{"formula": "Cu2GaAlSe4", "sg": "I-42m", "case": "Sn substituting for Al, 1 in 5", "xc": "r²SCAN", "substitution energy E_sub [eV]": 2.23}
{"formula": "half-Heusler PtLuSb", "case": "substitutional arsenic on the antimony site (AsSb), 1 of 8 replaced", "xc": "PET-OMat-S (machine-learned potential)", "substitution energy E_sub [eV]": 0.31}
{"formula": "Ni₃Co₂Mo₂Si₈", "sg": "R3m, #160", "case": "substitutional germanium on the silicon site (GeSi) (site 6 of 8), 1 of 24 replaced", "xc": "r²SCAN", "substitution energy E_sub [eV]": 0.32}
{"formula": "magnesium germanide (Mg₂Ge)", "sg": "P4/nmm, #129", "case": "substitutional lead on the magnesium site (PbMg) (12-fold site), 1 of 16 replaced", "xc": "LDA", "remark": "doubtful: it includes the strain energy of another functional's geometry", "substitution energy E_sub [eV]": 1.17}
{"formula": "GaCuTa₄", "sg": "I422, #97", "case": "substitutional nickel on the copper site (NiCu), 1 of 4 replaced", "xc": "HSE06", "substitution energy E_sub [eV]": -0.66}
{"formula": "BiPtSe", "sg": "P2₁3, #198", "case": "substitutional antimony on the bismuth site (SbBi), 1 of 8 replaced", "xc": "PBEsol", "substitution energy E_sub [eV]": -0.24}
{"formula": "TiMoCoAl", "sg": "F-43m", "case": "W substituting for Mo, 1 in 8", "xc": "OFR2", "remark": "doubtful: it includes the strain energy of another functional's geometry", "substitution energy E_sub [eV]": 0.24}
{"formula": "V₂MgO₄", "sg": "Imma, #74", "case": "substitutional antimony on the magnesium site (Sb_Mg), 1 of 4 replaced", "xc": "PBEsol", "substitution energy E_sub [eV]": 6.25}